DFT results

- orthorhombic HfTi$_{2}$WO$_{8}$ (hafnium titanium tungsten oxide) (space group No. 44): DFT-LDA (remark: doubtful: it includes the strain energy of another functional's geometry) enthalpy of formation -3.17 eV/atom
- orthorhombic W$_{3}$ZrSe$_{8}$ (tungsten zirconium selenide) (space group No. 25), -1% strain applied along the [001] axis: PBE+D3(BJ) cell volume per atom 20.6 Å3/atom
- Mo2SSe3 (space group P3m1), +0.75% biaxial strain in the (0001) plane: HSE06@PBE computed E$_{g}$ (direct) 1.585 eV
- CaCO3 (space group Pnma), -1% uniaxial strain along [001]: GGA-PBE computed bandgap 4.74 eV